Simulation summary

DFT (r2SCAN) run on Hf3Ni3Ge2Si (P-62m, no. 189), (10-10) in-plane biaxial strain of +1.2% finished: average DOS within approximately ±0.2 eV of the Fermi level = 0.459 states/eV per atom, ΔE vs. the undeformed cell = 3.430 meV per atom, mean in-plane normal stress in the tension-positive convention = 3.093 GPa
DFT (r2SCAN) run on tetragonal perovskite strontium hafnate, ε_[110] = +1.5%, uniaxial finished: calculated Eg = 4.58 eV [experiment: unstrained SrHfO3 (cubic perovskite, Pm-3m): band gap = 6.1 eV]
DFT-PBEsol run on moganite (silicon dioxide), ε_[100] = +3%, uniaxial (remark: doubtful) finished: direction-averaged hole mass mh (harmonic mean) = 4.834 m_e
r2SCAN+SOC run on V6CuTeSe (P-6, no. 174) finished: heat of formation = -0.02 eV per atom